Computed values

compound, space group, system, method, remark, result, measured
CaH2, Fm-3m, +0.5% biaxial strain in the (001) plane, HSE06+BSE, -, binding energy Eb of the lowest-energy direct exciton 0.560 eV; RI at 589 nm (incl. excitons) 2.308, -
CaPb2B6O12, R-3, -, HSE06+BSE, -, binding energy Eb of the lowest-energy direct exciton 1.012 eV; photon energy of the first optically allowed exciton resonance 5.108 eV; strong-absorption onset (α = 10 μm⁻¹) 4.901 eV; reflectivity at 589 nm 9.939 %; refractive index at 589 nm 1.921, -
hafnium oxide (HfO3), Cmcm, "biaxial ε∥ = +1%, (010) plane", HSE06+BSE, -, binding energy Eb of the lowest-energy direct exciton 2.026 eV; reflectivity at 589 nm 10.92 %; refractive index at 589 nm 1.987, -
C9H5N, P-1, at 2 GPa, G0W0+BSE, -, binding energy Eb of the lowest-energy direct exciton 1.404 eV; photon energy of the first optically allowed exciton resonance 3.903 eV; RI at 589 nm (incl. excitons) 2.034, -
CuNCO, P21/m, -, G0W0+BSE, -, binding energy Eb of the lowest-energy direct exciton 1.311 eV; photon energy of the first optically allowed exciton resonance 4.225 eV; RI at 589 nm (incl. excitons) 1.939, -
LaFCl2, R3m, -, HSE06+BSE, doubtful, binding energy Eb of the lowest-energy direct exciton 1.419 eV; photon energy of the first optically allowed exciton resonance 4.729 eV; RI at 589 nm (incl. excitons) 1.879, -
InVO4, Cmcm, -, HSE06+BSE, -, binding energy Eb of the lowest-energy direct exciton 1.495 eV; photon energy of the first optically allowed exciton resonance 3.508 eV; RI at 589 nm (incl. excitons) 2.034, -
rhombohedral NbKO3, R3m, under +1.5% shear between [11-20] and [1-100], HSE06+BSE, -, binding energy Eb of the lowest-energy direct exciton 0.716 eV; photon energy of the first optically allowed exciton resonance 4.102 eV; RI at 589 nm (incl. excitons) 2.326, unstrained NbKO3 (Amm2): refractive index 2.33 (at 633 nm)
calcium lanthanum lead oxide (CaLa2PbO6), R-3, -, HSE06+BSE, doubtful, binding energy Eb of the lowest-energy direct exciton 0.657 eV; photon energy of the first optically allowed exciton resonance 4.210 eV; RI at 589 nm (incl. excitons) 2.172, -
CdTeMoO6, P21212, -, G0W0+BSE, -, binding energy Eb of the lowest-energy direct exciton 0.922 eV; photon energy of the first optically allowed exciton resonance 3.969 eV; RI at 589 nm (incl. excitons) 2.225, -
Al2NaS3I, Cm, at the lattice parameters of AgAl2S3I, HSE06+BSE, -, binding energy Eb of the lowest-energy direct exciton 0.707 eV, -
zirconium molybdenum tungsten oxide (ZrMoWO8), Cm, under uniaxial strain of -0.75% in the [010] direction, G0W0+BSE, -, binding energy Eb of the lowest-energy direct exciton 0.835 eV; RI at 589 nm (incl. excitons) 2.029, -
MnGe2F6, P-1, -, evGW0+BSE, -, binding energy Eb of the lowest-energy direct exciton 1.453 eV; photon energy of the first optically allowed exciton resonance 5.283 eV; RI at 589 nm (incl. excitons) 1.597, -
yttrium scandium oxide (YScO4), Cm, "biaxial ε∥ = -0.5%, (001) plane", HSE06+BSE, -, binding energy Eb of the lowest-energy direct exciton 1.146 eV; photon energy of the first optically allowed exciton resonance 4.364 eV; RI at 589 nm (incl. excitons) 2.118, -
Kr, Fm-3m, at 2 GPa, HSE06+BSE, -, binding energy Eb of the lowest-energy direct exciton 1.208 eV; photon energy of the first optically allowed exciton resonance 7.643 eV; strong-absorption onset (α = 10 μm⁻¹) 7.401 eV; reflectivity at 589 nm 5.695 %; refractive index at 589 nm 1.627; refractive index at 193 nm 1.993, "Kr (fcc, Fm-3m) at ambient pressure: exciton binding energy 1.53 eV (Wannier series Rydberg, fitted for n >= 2); Kr (solid, Fm-3m) at ambient pressure: refractive index 1.367 (at 589 nm, 67 K)"
ZrNaPO5, C2/c, "biaxial ε∥ = +1.2%, (001) plane", HSE06+BSE, -, binding energy Eb of the lowest-energy direct exciton 1.443 eV; photon energy of the first optically allowed exciton resonance 4.873 eV; strong-absorption onset (α = 10 μm⁻¹) 4.734 eV; reflectivity at 589 nm 9.702 %; refractive index at 589 nm 1.905, -